{"formula": "tetragonal LaYGa₂", "sg": "#123", "case": "(110) slab, film 10.2 angstroms in thickness", "xc": "r²SCAN", "workfunction [eV]": 3.06}
{"formula": "hexagonal Ni₂Ge (dinickel germanide)", "sg": "#189", "case": "point defect Zn_Ge (site 1 of 2), 1-in-9 replacement", "xc": "SCAN+rVV10", "remark": "doubtful: it includes the strain energy of another functional's geometry", "ΔE_sub [eV]": 1.21}
{"formula": "rhombohedral MgCN₂ (magnesium carbodiimide)", "sg": "#166", "case": "point defect Co_Mg, 1-in-16 replacement", "xc": "HISS", "calculated largest gap near EF [eV]": 5.087, "calculated energy gap between occupied and unoccupied states [eV]": 5.087, "total spin magnetic moment of the cell [μB]": 3, "highest spin magnetic moment among all atomic sites [μB]": 2.715}
{"formula": "monoclinic Sn₃Ge₇Si₂", "sg": "#5", "xc": "r2SCAN+SOC", "electronic density of states near the Fermi level (within about 0.4 eV) [states/eV per atom]": 0.047}
{"formula": "tetragonal Ti₅Mo₃", "sg": "#123", "xc": "EAM (force field)", "K0 [GPa]": 153}
{"formula": "K6AsBi", "sg": "P-6m2", "xc": "WC", "remark": "doubtful: it includes the strain energy of another functional's geometry", "ΔEf [eV atom⁻¹]": -0.44}
{"formula": "orthorhombic Cd₃ZnSn₂O₈", "sg": "#44", "case": "point defect Al_Sn, 1-in-4 replacement", "xc": "r2SCAN+D3(BJ)", "remark": "doubtful", "total spin magnetic moment of the cell [μB]": 1}
{"formula": "orthorhombic FeCo₃Pd₃", "sg": "#44", "xc": "PBEsol", "average volume per atom [Å^3/atom]": 12.5}
{"formula": "monoclinic Rb₃KAu₂Sb₂", "sg": "#6", "case": "point defect Cs_Rb (site 1 of 3), 1-in-12 replacement", "xc": "PET-MAD-S 1.6 (machine-learned potential)", "ΔE_sub [eV]": -0.01}
{"formula": "Ca2Zn4AlGe3", "sg": "P-4m2", "case": "neutral Ge-on-Al antisite, 40-atom cell, from the pure elements", "xc": "HSE06", "remark": "doubtful: it includes the strain energy of another functional's geometry", "ΔEf [eV]": 0.14}
{"formula": "InGaS2", "sg": "Cm", "case": "sheet, 1 layer", "xc": "HSE03", "remark": "doubtful", "ionization potential (IP) [eV]": 5.93}
{"formula": "rhombohedral HfSeHBr", "sg": "#160", "case": "two-dimensional crystal, 1 monolayer", "xc": "MACE-MPA-0+D3(BJ) (machine-learned potential)", "cleavage energy [J/m2]": 0.37}
{"formula": "LiMnO4", "sg": "Cmcm", "case": "neutral Mn vacancy, 48-atom cell", "xc": "r²SCAN", "highest spin magnetic moment among all atomic sites [μB]": 0.648}
{"formula": "monoclinic LaPdBi₂", "sg": "#12", "case": "point defect V_Pd⁰, supercell of 32 atoms", "xc": "PBEsol", "electronic density of states near the Fermi level (within about 0.4 eV) [states/eV per atom]": 0.576}
{"formula": "tetragonal AuCuSn", "sg": "#129", "xc": "r²SCAN", "RI at 589 nm": 2.056, "589 nm extinction coefficient": 5.105, "193 nm extinction coefficient": 1.779}
{"formula": "tetragonal Ta₂MoWN₂", "sg": "#99", "xc": "RPA@r2SCAN", "TaMoN–TaWN mixing energy (P4/nmm endmembers as reference) [meV atom⁻¹]": -2.368}